Calculated properties

Within hybrid DFT (HSE06), a neutral germanium vacancy defect in Pd<sub>4</sub>Ga<sub>3</sub>Ge [R3] (32-site supercell) is found to have a density of states within about 0.4 eV of the Fermi level of 0.245 states/eV per atom.

Within WC, SrFeRhP<sub>2</sub> [I-4m2] is found to have a density of states within about 0.4 eV of the Fermi level of 0.469 states/eV per atom.

Within hybrid DFT (HSE06), ordered Al<sub>0.5</sub>In<sub>0.5</sub> [Pmma] is found to have a density of states within about 0.4 eV of the Fermi level of 0.411 states/eV per atom.

A silver substitutional on copper in VCuGa<sub>2</sub> [P4/mmm] (on 1 of 8 sublattice sites) was studied in optB86b-vdW, where its density of states within about 0.4 eV of the Fermi level equals 0.449 states/eV per atom.

Within hybrid DFT (HSE06), a neutral ruthenium vacancy defect (site 2 of 2) in Ru<sub>4</sub>Pt<sub>3</sub> [I4/mmm] (35-site supercell) is found to have a density of states within about 0.4 eV of the Fermi level of 0.727 states/eV per atom.

Within DFT (PBEsol), Hf<sub>2</sub>Nb<sub>2</sub>CN<sub>2</sub> [C2] (remark: doubtful: it relaxed to a cell whose proportions differ from the given one's by over 8%) is found to have a density of states within about 0.4 eV of the Fermi level of 0.422 states/eV per atom.

Within mBEEF, a palladium substitutional on gold (site 3 of 3) in NiAu<sub>3</sub> [I4/mmm] (x_Pd = 16.7%) is found to have a density of states within about 0.4 eV of the Fermi level of 1.189 states/eV per atom.

WC-type vanadium nitride was studied in optB86b-vdW, where its density of states within about 0.4 eV of the Fermi level equals 0.249 states/eV per atom.

Within rVV10, Zr substituting for Ta in 2H-TaSe2 [P63/mmc] (1 in 8) is found to have a density of states within about 0.4 eV of the Fermi level of 0.635 states/eV per atom.

Within BEEF-vdW, Cu<sub>2</sub>GeTe<sub>3</sub> (copper germanium telluride) [Cm] is found to have a density of states within about 0.4 eV of the Fermi level of 0.290 states/eV per atom.

A rhenium substitutional on manganese in TiMnAl<sub>2</sub> [P4/mmm] (on 1 of 8 sublattice sites) was studied in DFT (r2SCAN), where its density of states within about 0.4 eV of the Fermi level equals 0.635 states/eV per atom, its spin polarisation near the Fermi level equals -22.80 %, its net spin moment of the cell equals 23.48 μB and its largest spin moment on one atom equals 3.277 μB.

Within DFT (r2SCAN), ordered Zr<sub>2</sub>CTe<sub>0.5</sub>Se<sub>0.5</sub> [P-6m2] is found to have a density of states within about 0.4 eV of the Fermi level of 0.239 states/eV per atom.